First-principles data

## intergranular Al in bcc Mo (Σ19 (116)[11̄0] symmetric tilt boundary), solute coverage 1.63 atoms/nm²
r2SCAN meta-GGA results
remark: this method missed its lab check
segregation energy at the most stable site, relative to the most stable site in bulk Mo (negative = bound): -0.67 eV